Simulation summary

PBE predicts that Ba3SrNb2O9 (barium strontium niobium oxide) (space group P-3m1, no. 164) has a theoretical min. direct gap of 3.114 eV. PBE0@PBE predicts that In2GeSiO7 (space group Cm) (+2.4% biaxial strain in the (010) plane, other dimensions held) has a theoretical min. direct gap of 4.295 eV.